ZnNi₅Sc₄ (P4/mmm), (110) facet, film 8.8 angstroms in thickness
functional: r2SCAN
surface energy γ: 1.34 J m-2